DFT results

Formula; Symmetry; Case; Functional; Remark; Result
NbAu₂; P6/mmm, no. 191; palladium at the niobium position, 1/9 substitution; DFT-PBEsol; doubtful; ΔE_sub 1.07 eV
PtCo₃Ni; Cm, no. 8; -; DFT-r2SCAN; -; "longitudinal sound speed in the polycrystalline material 5.463 km/s; shear sound speed (polycrystalline) 2.925 km/s; ΘD (elastic) 425.7 K"
YbAuSb; -; slab cut parallel to the (101̄0) plane, thickness of about 8 Å, with substitution of the outermost Au by Ag; MS-B86bl; 4f levels left out; calculated bandgap 0.00 eV
Mg₂CoRhSi; Pmc2₁, no. 26; -; DFT (LDA); doubtful: it includes the strain energy of another functional's geometry; enthalpy of formation -0.47 eV per atom